First-principles data

Within RPBE//r²SCAN+rVV10, the etch step (*O)2SiF2 + HF(g) + H2O(g) → (*O)SiF3 + *OH + H2O(g) (HF breaking the Si-O back bond, with H2O as the proton's relay) on α-quartz SiO2(0001) with 9.7 geminal silanols per nm² (1.44 nm² cell) (remark: not checked against measurements; a better way to the gas may need less) is found to have a reaction energy of the product desorption step of 0.13 eV.